crystal, symmetry, functional, result
Y3Pt4Al2, "C2/m, No. 12", r2SCAN, orbital-resolved DOS at EF for Y 4d (eV⁻¹ per Y atom) 0.65; orbital-resolved DOS at EF for Pt 5d (eV⁻¹ per Pt atom) 0.17; orbital-resolved DOS at EF for Al 3p (eV⁻¹ per Al atom) 0.48
ZrRh6Ge4, "P-6m2, No. 187", r2SCAN, interband part of Im ε(ω) at a photon energy of 3 eV 16; interband part of Im ε(ω) at a photon energy of 5 eV 10
Ba8Ag2Zn, "C2/m, No. 12", r2SCAN, elastic constant C44 6.5 GPa; elastic constant C55 4.1 GPa; elastic constant C66 9.1 GPa; elastic constant C15 -1.5 GPa; elastic constant C25 -0.3 GPa; elastic constant C35 -1.8 GPa
SrGeAs2, "I-42d, No. 122", r2SCAN+rVV10, 4s-projected electron count per Ge site in the occupied bands 1.3; occupied Ge 4s band center relative to the valence band maximum -10.25 eV; 4p-projected electron count per Ge site in the occupied bands 2.5; 4s-projected electron count per As site in the occupied bands 1.7; occupied As 4s band center relative to the valence band maximum -11.07 eV; 4p-projected electron count per As site in the occupied bands 4.0
VRh3In2, "P4/mmm, No. 123", r2SCAN, shortest V–Rh bond length 2.61 Å; shortest Rh–In bond length 2.78 Å
GaTi4N2S, "P-6m2, No. 187", r2SCAN, density of states at the Fermi energy 0.52 per eV per atom
LiMnGe2O6, "C2/c, No. 15", r2SCAN+U, hole mass 8° off the a-axis 3.8 mₑ; effective hole mass parallel to b 5.9 mₑ; effective mass of holes at 8° to the ab-plane normal 22 mₑ
RbMnSbSe3, Cmc21, r2SCAN+rVV10, average QTAIM atomic volume of Rb 28.6 Å³; average QTAIM atomic volume of Mn 14.5 Å³; average QTAIM atomic volume of Sb 22.3 Å³; average QTAIM atomic volume of Se 36.2 Å³
PdInGa, "Pnma, No. 62", r2SCAN, bulk modulus B 104 GPa
Zr6RhIn2, "P-62m, No. 189", r2SCAN, modulus of elasticity in shear 49.5 GPa; Young's modulus E 129 GPa; Poisson's ratio 0.30; density ρ 7.37 g/cm3; bulk modulus 108 GPa; elastic anisotropy index Aᵁ 0.08
MoCo2Ru, P4/mmm, r2SCAN, density of states at the Fermi energy 0.60 per eV per atom
Zr3Ni2Pt2As4, "Pm, No. 6", r2SCAN, ρλ along the worst axis 123 ×10⁻¹⁶ Ω m²
BaSrGeSe4, "P21/m, No. 11", r2SCAN+rVV10, 5p-projected electron count per Ba site in the occupied bands 6.0; occupied Ba 5p band center relative to the valence band maximum -12.78 eV; 4s-projected electron count per Ge site in the occupied bands 1.2; occupied Ge 4s band center relative to the valence band maximum -9.63 eV; 4p-projected electron count per Ge site in the occupied bands 2.3; 4p-projected electron count per Se site in the occupied bands 4.9
CaLaNiAu, "Amm2, No. 38", r2SCAN, average QTAIM atomic volume of Ca 14.6 Å³; average QTAIM atomic volume of La 25.1 Å³; average QTAIM atomic volume of Ni 24.7 Å³; average QTAIM atomic volume of Au 32.8 Å³
Ba2Pd6GaSi, "C2/m, No. 12", r2SCAN, interband part of Im ε(ω) at a photon energy of 3 eV 10; interband part of Im ε(ω) at a photon energy of 5 eV 4.5
Ba2Zn3Ga4Ge, "P-4m2, No. 115", r2SCAN, σ_abs/V for a small spherical nanoparticle in water at λ = 400–700 nm 14 μm²/μm³; σ_abs/V for a small spherical nanoparticle in water at λ = 700–1350 nm 5.9 μm²/μm³